First-principles data

| Formula | System | Functional | Remark | Result |
|---|---|---|---|---|
| bilayer of H-MoSTe (S-Mo-Te from the bottom) on WSe2 midway between AbA BaB and AbA CbC stacking | bottom-up stacking notation, uppercase anions, strained into a commensurate 1×1 cell | RPA@PBEsol on r2SCAN+rVV10 geometries | not checked against measurements; sensitive to the layer spacing, which this method didn't relax | total energy referenced to the AbA BaB-stacked structure 16.57 meV per unit cell |
| bilayer of WSSe (S-W-Se from the bottom) on MoSSe (Se-Mo-S from the bottom) in AbA CbC stacking | bottom-up stacking notation, uppercase anions, strained into a commensurate 1×1 cell | rev-vdW-DF2 | not checked against measurements; sensitive to the choice of valence shells | total energy referenced to the AbA BaB-stacked structure 10.42 meV per unit cell; interlayer separation measured between the facing planes of atoms 3.033 Å |